First-principles data

Compound  Symmetry  Method  Result
tetragonal SrPt$_{4}$In$_{6}$  No. 121  r²SCAN  nearest neighbours (Pt–In) 2.64 Å; nearest neighbours (Sr–Pt) 3.32 Å
monoclinic MgIn$_{4}$Ga  No. 12  r²SCAN  nearest neighbours (In–Ga) 3.17 Å; nearest neighbours (Mg–In) 3.17 Å
tetragonal La$_{2}$Pd$_{4}$ZnP$_{3}$  No. 115  r²SCAN  nearest neighbours (Pd–P) 2.40 Å; nearest neighbours (Pd–Zn) 2.47 Å; nearest neighbours (La–P) 3.20 Å
Sr2Cu4InGa3  P-4m2  r²SCAN  nearest neighbours (Cu–Ga) 2.46 Å; nearest neighbours (Cu–In) 2.63 Å; nearest neighbours (Sr–Cu) 3.30 Å